Simulation summary

| Compound | Case | Functional | Remark | Result |
|---|---|---|---|---|
| amorphous In-Zn oxide (In:Zn = 2:1) | 24 Zn atoms, defect-free, quenched sample 5 | LAK on r2SCAN geometries | such values missed their lab check; a learned potential made the glass | overall mean magnitude of the ⁶⁷Zn NMR quadrupolar coupling C_Q 22.1 MHz; average absolute nuclear quadrupole coupling constant (C_Q) of ⁶⁷Zn for the 17 sites with 4-fold oxygen coordination 23.2 MHz; average absolute nuclear quadrupole coupling constant (C_Q) of ⁶⁷Zn for the 7 sites with 5-fold oxygen coordination 19.3 MHz |
| amorphous In-Ga-Zn oxide (In:Ga:Zn = 2:3:1) | 12 Zn atoms, defect-free, quenched sample 4 | r2SCAN with semicore states | such values missed their lab check; a learned potential made the glass | overall mean magnitude of the ⁶⁷Zn NMR quadrupolar coupling C_Q 22.0 MHz; average absolute nuclear quadrupole coupling constant (C_Q) of ⁶⁷Zn for the 9 sites with 4-fold oxygen coordination 22.6 MHz; average absolute nuclear quadrupole coupling constant (C_Q) of ⁶⁷Zn for the 3 sites with 5-fold oxygen coordination 20.5 MHz |
| amorphous In-Zn oxide (In:Zn = 1:3) | defect-free | r2SCAN with semicore states | such values missed their lab check; a learned potential made the glass | maximum mean magnitude of the ⁶⁷Zn nuclear quadrupole coupling constant C_Q over 7 quenched samples 22.1 MHz; 1σ variation of the mean ⁶⁷Zn C_Q magnitude across 7 quenched samples 0.9 MHz |
| amorphous In-Ga-Zn oxide (In:Ga:Zn = 3:2:1) | 12 Zn atoms, defect-free, quenched sample 3 | r2SCAN with semicore states | such values missed their lab check; a learned potential made the glass | overall mean magnitude of the ⁶⁷Zn NMR quadrupolar coupling C_Q 22.1 MHz; average absolute nuclear quadrupole coupling constant (C_Q) of ⁶⁷Zn for the 9 sites with 4-fold oxygen coordination 24.8 MHz; average absolute nuclear quadrupole coupling constant (C_Q) of ⁶⁷Zn for the 3 sites with 5-fold oxygen coordination 14.1 MHz |
| amorphous Ga-Zn-O with Ga:Zn = 5:1 | 12 Zn atoms, undefected host, quenched structure no. 7 | LAK on r2SCAN geometries | such values missed their lab check; a learned potential made the glass | overall mean magnitude of the ⁶⁷Zn NMR quadrupolar coupling C_Q 23.2 MHz; average absolute nuclear quadrupole coupling constant (C_Q) of ⁶⁷Zn for the 8 sites with 4-fold oxygen coordination 21.8 MHz; average absolute nuclear quadrupole coupling constant (C_Q) of ⁶⁷Zn for the 4 sites with 5-fold oxygen coordination 26.1 MHz |